Computed values

Crystal	Space group	Case	Theory	Remark	Result
amorphous HfO2 with 6.7 OH per nm²	-	band of the bend of OH bonded to two Hf (the 2nd highest in wavenumber of 3 such; one mode per cell) at the reacting site before the step O-H* + SiMe3(NMe2) → O-SiMe3* + HNMe2, 1.2 nm² cell	rev-vdW-DF2	such values missed their lab check in r2SCAN+rVV10; one small patch, and a learned potential made the glass	harmonic frequency 763 cm^-1
zinc-blende GaAs	F-43m	Fe on Ga's site, net spin 5 μB at charge 0 and 4 μB at charge -1	HISS + one-dimensional multiphonon theory with HSE06 coupling	other routes probably dominate; such values missed their lab check badly, and real capture can be far faster	hole-capture cross section of the -1 charge state at 300 K, direct multiphonon process 1.7e-15 cm²
rhombohedral lanthanum aluminate	R-3c, #167	Si–vacancy complex (SiAl–VO), most stable geometry for each charge state	HSE06	rough, as the host's stress is far from linear; the pair may not be bound; not checked against measurements	linear pressure coefficient of ε(+3/+2) − E$_{VBM}$ -13 meV/GPa; pressure dependence of the (+3/+2) level depth below E$_{C}$, d(E$_{C}$ − E$_{T}$)/dP 4 meV/GPa
gas-phase dissociative ionization e⁻ + MgCp(iPr) → Mg(iPr)⁺ + Cp + 2 e⁻	-	-	PBE0-D3(BJ)//ωB97X-D3(BJ)	not checked against measurements	thermodynamic energy threshold E$_{thr}$ at 0 K 9.79 eV
gaseous HfF4(OH2)	-	name: aquatetrafluorohafnium	G0W0@ωB97X-D3(BJ)//ωB97X-D3(BJ)	not checked against measurements	BE of occupied level 7 (levels counted from the highest, degeneracies grouped) 21.3 eV; BE of occupied level 8 (levels counted from the highest, degeneracies grouped) 34.8 eV; BE of occupied level 9 (levels counted from the highest, degeneracies grouped) 35.7 eV
uncovered (111) face of copper	-	Ge atom (bonded to 4 O, and to Cu of the surface) of intact adsorbed Ge(OMe)4, at a coverage of 1.14/nm²	RPBE ΔSCF on r²SCAN+rVV10 geometries	its lab check passed, but had no case like this; a 3p hole stands in for the 3d one; at best metastable, as a reacted form is lower	binding energy of the Ge 3d5/2 photoemission line (zero at the Fermi level, calibrated using one measured line) 29.79 eV
Si self-diffusion along the Σ5 (001) twist grain boundary in diamond-cubic Si	-	charge 0	r2SCAN	not checked against measurements	activation enthalpy of diffusion in the [310] direction, including any defect formation enthalpy 3.49 eV; activation enthalpy of diffusion in the [-130] direction, including any defect formation enthalpy 3.50 eV
an O vacancy with added H near the interface of orthorhombic Hf0.5Zr0.5O2(100) on amorphous SiO2	-	3.0 Å into the orthorhombic Hf0.5Zr0.5O2 from interface 1	r2SCAN	one site in one model; a metastable level in HSE06; the passivant doesn't stay bonded at the defect; a nearby site is lower; a lower state of another sort isn't counted; its depth differs with its charge; the same calculation in HSE06 missed its lab check	thermodynamic transition level (+3/+2) with respect to the valence band maximum of orthorhombic Hf$_{0.5}$Zr$_{0.5}$O$_{2}$ 3.65 eV
AlH$_{2}$(acac) on Co(0001)	-	acac: acetylacetonate	rev-vdW-DF2	this method missed its lab check; some starts fell apart, so it may be short-lived	ΔE$_{ads}$ (negative for stable adsorption) -1.93 eV; formation energy referenced to solid Al and gas-phase CH$_{4}$, H$_{2}$O and H$_{2}$ 2.30 eV
amorphous phase of In-Ga-Zn-O with 1:4:1 cation stoichiometry	-	O atom (bonded to 2 Ga and 1 Zn at 1.82 to 1.90 Å), no defects, quench #4	HSE06 on r²SCAN geometries	such values missed their lab check; a learned potential made the glass	¹⁷O quadrupole coupling constant (C_Q) 5.57 MHz
amorphous phase of In-Ga-Zn-O with 2:3:1 cation stoichiometry	-	O atom (bonded to 2 In and 2 Zn; 3.98 Å from the defect) at an O vacancy holding one H (charge -1; as H on metal; the missing O was bonded to 1 In, 2 Ga and 1 Zn; nearest metals In at 1.6 Å, Ga at 2.0 Å, Ga at 2.1 Å, Zn at 2.7 Å and Ga at 3.5 Å)	r2SCAN	such values missed their lab check; a learned potential made the glass; it may ionize in a larger cell; metals trap two of the electrons, and in HSE06 such forms are almost never as stable as charge +1	¹⁷O quadrupole coupling constant (C_Q) 1.16 MHz; asymmetry parameter of the nuclear quadrupole interaction 0.02
dehydrated a-SiO$_{2}$ (strained, exposed Si sites, 1.4 free OH nm⁻²)	-	N atom (bonded to 2 C and Ta, and to Si of the surface; one of 2 alike) of intact adsorbed Ta(NMe2)5, at a coverage of 0.69/nm²	PBEsol ΔSCF on r²SCAN+rVV10 geometries	not checked against measurements; one small patch, and a learned potential made the glass; the surface is metastable, as it has a lower form; at best metastable, as a reacted form is lower	N 1s core-level shift referenced to N with 2 C neighbours and one Ta neighbour in Ta(NMe2)5 vapour, averaged over 5 such atoms 1.52 eV
the reaction Co(CH3C(O)CC(CH3)O)(acac)* → Co(acac)* + CH3C(O)CC(CH3)O* on Co/Si-terminated CoSi2(110)	-	acac: acetylacetonate	rev-vdW-DF2	this method missed its lab check; the barrier may be too low, as DFT didn't follow the whole path; the barrier may be far too high, as the path may not begin at the reactant's lowest pose	activation barrier relative to the adsorbed reactant 0.54 eV
iridium monosilicide	Pnma, #62	freestanding 3.14 nm thick membrane with (001) surface orientation, made, 40-atomic-layer slab, Si-terminated on both sides, unrelaxed spacing of 0.89 Å to the subsurface Ir layer, T = 300 K, transport along [010], projected onto atomic spheres	r2SCAN	-	proportion of the total ballistic conductance G$_{bal}$ in atomic plane 1 from the top (a plane of silicon) 1.1 %; proportion of the total ballistic conductance G$_{bal}$ in atomic plane 2 from the top (a plane of iridium) 3.7 %; proportion of the total ballistic conductance G$_{bal}$ in atomic plane 3 from the top (a plane of iridium) 7.1 %; proportion of the total ballistic conductance G$_{bal}$ in atomic plane 4 from the top (a plane of silicon) 0.6 %; proportion of the total ballistic conductance G$_{bal}$ in atomic plane 5 from the top (a plane of silicon) 0.5 %; proportion of the total ballistic conductance G$_{bal}$ in atomic plane 6 from the top (a plane of iridium) 3.4 %
corundum (alumina)	-	Cl–vacancy complex (ClO–VAl), most stable geometry for each charge state	HSE06	not checked against measurements	P$_{min}$ (q = -2, E$_{F}$ at VBM), lowest principal value of the elastic dipole tensor P$_{ij}$ (P > 0 for expansion) 8.7 eV; intermediate principal value of the elastic dipole tensor (positive = expansive) for charge state -2, Fermi level at the VBM 17.7 eV; largest elastic dipole eigenvalue at charge -2, Fermi energy at the valence-band maximum (positive if the lattice expands) 28.8 eV
non-crystalline Si$_{3}$N$_{4}$ with surface concentrations [NH$_{2}$] = 4.3 nm⁻² and [NH] = 4.3 nm⁻²	-	etch step (*N)3Si(OH) + H2O(g) → (*N)2Si(OH)2 + *NH (H2O breaking the Si-N back bond), Si site with initial bond lengths Si-O 1.65 Å and Si-N 1.74, 1.75, 1.77 Å, breaking the 1.77 Å bond, 1.16 nm² cell	r²SCAN+rVV10	one patch of a glass that a learned potential made; one site of one small amorphous model; the surface is metastable, as it has a lower form	E$_{HOMO}$ − E$_{vac}$ of the slab before reaction -4.68 eV; vacuum-aligned LUMO level of the starting slab -0.86 eV; change in the slab's outward dipole per simulation cell on going from the unreacted surface to the saddle point -0.09 e Å; Hirshfeld charge on the reacting N atom at the transition state -0.27 e
transition state in the aqueous oxidation of the Si-H bond of SiH2(SiH3)-H (a cluster model of silicon) by peracetic acid with HF	-	3 further explicit waters, etchant at 1 mol/L, its parts already together, one-step oxidation; at this point: Si-O forms, H-O forms, Si-H breaks, O-O breaks and H transfer	B3LYP-D4/C-PCM	-	interatomic distance r(Si-H) for the bond to the departing group 1.564 angstrom; magnitude of the imaginary wavenumber 688 cm^-1; Si···O distance for the bond being formed 1.827 angstrom; ∠(forming bond, bond to LG) 62 deg
tetragonal P42/nmc ZrO$_{2}$ with Y and W substituting 6.25% and 3.12% of the cations, respectively	-	zero external stress, random alloy modelled by one Zr$_{29}$Y$_{2}$WO$_{64}$ SQS	LDA	not checked against measurements	ε$_{∞}$ (mean) 5.56
amorphous In-Ga oxide (In:Ga = 1:1)	-	O atom (bonded to 2 In and 1 Ga; 3.30 Å from the defect) at an O vacancy with one H 2.1 Å away (charge -1; as H on metal; the missing O was bonded to 3 Ga; the metals nearest to the vacant site are Ga at 1.7 Å, In at 1.7 Å, Ga at 2.7 Å, Ga at 3.3 Å and Ga at 3.4 Å)	r2SCAN	such values missed their lab check; a learned potential made the glass; metals trap two of the electrons, and in HSE06 such forms are almost never as stable as charge +1; includes a lasting rearrangement of the glass	¹⁷O quadrupole coupling constant (C_Q) 4.52 MHz; asymmetry parameter of the nuclear quadrupole interaction 0.75
amorphous InGaZnO$_{4}$ cooled from the melt at 3 K/ps	-	In atom (bonded to 5 O; 3.94 Å from the defect) at an O vacancy with one H 2.1 Å away (charge -1; as H on metal; the missing O was bonded to 2 In, 1 Ga and 1 Zn; the metals nearest to the vacant site are In at 1.3 Å, In at 2.1 Å, Ga at 2.3 Å, Zn at 2.7 Å and Ga at 3.4 Å)	LAK on r²SCAN geometries	such values missed their lab check, which had only other elements; a learned potential made the glass; metals trap two of the electrons, and in HSE06 such forms are almost never as stable as charge +1	C_Q (e²qQ/h) of ¹¹⁵In 165 MHz
O vacancy decorated with 2 H atoms in the interfacial region of HfO$_{2}$/SiO$_{2}$ on Si$_{0.75}$Ge$_{0.25}$(001) strained to Si	-	at a depth of 1.3 Å in a-SiO$_{2}$ from interface 1, its boundary with the upper Si$_{0.75}$Ge$_{0.25}$(001) surface	HISS	one site in one model; not checked against measurements	E$_{b}$ relative to 2 free H atoms (positive if bound), at fixed charge q = +2 4.89 eV; E$_{b}$ relative to 2 free H atoms (positive if bound), at fixed charge q = 0 6.37 eV; energy released on binding 2 free H atoms, E$_{F}$ = E$_{VBM}$ of Si$_{0.75}$Ge$_{0.25}$ 6.37 eV; E$_{bind}$ (positive = bound) referenced to 2 H atoms in vacuum, E$_{F}$ = (E$_{VBM}$ + E$_{CBM}$)/2 of Si$_{0.75}$Ge$_{0.25}$ 6.37 eV; energy gained on binding 2 isolated hydrogen atoms, Fermi level at the CBM of Si$_{0.75}$Ge$_{0.25}$ 6.37 eV
the gas-phase dissociation Y(OH)(OEt)2 → Y(OEt)2 + OH	-	-	ωB97M-V//ωB97X-D3(BJ)	not checked against measurements	bond dissociation energy (BDE) at 0 K 5.32 eV
*HCOOH → *CHOH + *O on Mo(321) predosed with bromine to 6.3 atoms nm⁻²	-	A = 1.11 nm²	harmonic transition-state theory on RPBE//rev-vdW-DF2	any barrier to entering the layer is left out	log10 of the reactive sticking coefficient at 300 °C, neglecting site blocking by the layer -11.6
polar Pca2₁ phase of HfO$_{2}$ with 12.5 cat.% La and compensating vacancies on 3.12% of O sites, the La filling adjacent cation planes perpendicular to b in turn	-	no applied stress or strain, modeled with a Hf$_{28}$La$_{4}$O$_{62}$ cell	LDA	not checked against measurements	cell length a 5.216 angstrom; lattice parameter b 5.065 angstrom; c-axis lattice parameter 5.074 angstrom